With DFT (r2SCAN), we obtain for an In atom (bonded to 5 O; 2.71 Å from the defect) at interstitial H (charge -1; as H on metal; nearest metals Ga at 1.6 Å, In at 2.1 Å, In at 2.7 Å, Zn at 3.3 Å and In at 3.4 Å) in amorphous InGaZnO4 (remark: not checked against measurements; a learned potential made the glass; usually not the lowest form at this charge; without the cell's charged background, about 0.2 eV higher per unit of positive charge; with the core hole its sign may differ) an In 1s BE shift (initial state only) vs. mean In BE of the defect-free film of 0.27 eV and an initial-state chemical shift of the In 1s XPS binding energy from the same atom's defect-free value of 0.10 eV.